Calculated properties

[transition-state theory on rev-vdW-DF2//r2SCAN+rVV10] amorphous SiO2 with 4.1 OH per nm², reaction [C2H3O2]* + Mo(cht)(CO)3 → [C2H3O2]Mo(cht)(CO)2* + CO (Mo(cht)(CO)3 = tricarbonyl(cycloheptatriene)molybdenum) at a full inhibitor layer of acetic acid (bound by AcOH + OH* → C2H3O2* + H2O; 3.4 per nm²), 1.45 nm² cell, gas at 10 Pa (remark: not checked against measurements; one patch of a glass that a learned potential made; the slab has a lower form; with estimated vibrations): Arrhenius activation energy for product desorption into the gas phase at 250 °C = 0.15 eV, decadic logarithm of the rate constant for release of the gaseous product from the surface in s⁻¹ at 250 °C = 12.1